r2SCAN predicts that Ti$_{3}$SnCN in P$\bar{3}$m1 has an atomic volume of 12.9 Å^3/atom.
r2SCAN+rVV10 gives Rb$_{2}$UPuSe$_{4}$ in P2/m an atomic volume of 31.9 Å^3/atom.
r2SCAN+rVV10 predicts that LiCa$_{2}$LaSe$_{4}$ in P2/m has an atomic volume of 26.0 Å^3/atom.
r2SCAN gives ScPd2Al in P4/mmm an atomic volume of 16.1 Å^3/atom.